DFT results

Q: What does DFT (r2SCAN) give for helium interstitial at the 30° Shockley partial in C (space group Fd-3m) (Burgers vector 1/6⟨112⟩, line along ⟨110⟩, glide plane (111), core structure: glide set, with its core atoms paired along the line, one defect per 10.1 Å of line)?
A: The distance from He to its nearest atom (at the core, charge 0) is 1.75 Å, the Löwdin charge of He (at the core, charge 0) is 0.08 e, the distance of its best site from the core's centre (charge 0) is 0.1 Å and the excess Voronoi volume of its best site in the clean core (charge 0) is 7.0 %.